1. hexagonal TiNbSi [P-62m]: DFT-r2SCAN reflectance (450 nm) 42 %, reflectance (550 nm) 61 %, reflectance (633 nm) 63 %, reflectance (650 nm) 63 %
2. monoclinic Y2Ir2Ga [C2/c]: DFT-r2SCAN reflectance (450 nm) 45 %, reflectance (550 nm) 46 %, reflectance (633 nm) 50 %, reflectance (650 nm) 50 %
3. cubic PdGa2 [Fm-3m]: DFT-r2SCAN reflectance (450 nm) 48 %, reflectance (550 nm) 64 %, reflectance (633 nm) 79 %, reflectance (650 nm) 81 %
4. Y2Pt3Al4Ge [P-4m2]: DFT-r2SCAN reflectance (450 nm) 48 %, reflectance (550 nm) 57 %, reflectance (633 nm) 61 %, reflectance (650 nm) 61 %